Computed values

r2SCANh predicts that CaLu$_2$O$_4$ (Fd$\bar{3}$m) has a formation energy of -3.65 eV per atom. r2SCAN predicts that trigonal RbTlSeO3 (P-3m1, no. 164) has a formation energy of -1.23 eV per atom. PBE predicts that Rh$_2$Si (Fm$\bar{3}$m) has a formation energy of -0.68 eV per atom. r2SCAN predicts that ErRhGeH (Pnma) has a formation energy of -0.88 eV per atom. r2SCAN gives RbLa$_2$Br$_4$Cl (I4/mcm) a formation energy of -2.11 eV per atom. PBE gives LiNbCoGa (F-43m) a formation energy of -0.33 eV per atom. PBE predicts that La$_3$V$_4$O$_{12}$ (Pmm2) has a formation energy of -2.85 eV per atom. PBE predicts that KFe$_2$N$_2$ (I4/mmm) has a formation energy of -0.16 eV per atom. r2SCAN gives SrRh$_3$Pb$_2$ (P6mm) a formation energy of -0.32 eV per atom. r2SCAN gives RhZr2Se6 (R-3) a formation energy of -1.12 eV per atom. r2SCAN+rVV10 gives Rb$_2$AgPdCl$_6$ (Fm$\bar{3}$m) a formation energy of -1.41 eV per atom. r2SCAN+rVV10 predicts that monoclinic Cu2SiS3 (Cc) has a formation energy of -0.56 eV per atom. HSEsol gives silver bismuth telluride (P3$_2$21) a formation energy of -0.20 eV per atom. r2SCAN+rVV10 predicts that TiOBr (Pmmn) has a formation energy of -2.42 eV per atom. PBE gives Ta$_5$Sb$_4$ (I4/m) a formation energy of -0.16 eV per atom. r2SCAN+rVV10 predicts that Eu$_3$GeS$_4$Br$_2$ (P31m) has a formation energy of -1.71 eV per atom. optB88-vdW predicts that MoSCl (P-1) has a formation energy of -1.03 eV per atom. HSE06 predicts that KMnH3 (P63/mmc) has a formation energy of -0.16 eV per atom. In the lab, TeO3 (R-3c) shows a formation enthalpy of -348 kJ/mol (298 K). r2SCAN predicts that β-tellurium trioxide has a formation energy of -0.93 eV per atom. r2SCAN predicts that CsTl2CrTe3 (P1) has a formation energy of -0.59 eV per atom. r2SCAN predicts that Lu$_3$CuO$_5$ (R3m) has a formation energy of -3.19 eV per atom. r2SCAN+U gives HgFe$_2$VO$_6$ (P$\bar{1}$) a formation energy of -1.67 eV per atom. r2SCAN predicts that MnFeSc$_2$O$_6$ (Pc) has a formation energy of -2.82 eV per atom. r2SCAN predicts that Au$_2$BeGa$_2$ (P$\bar{3}$m1) has a formation energy of -0.06 eV per atom.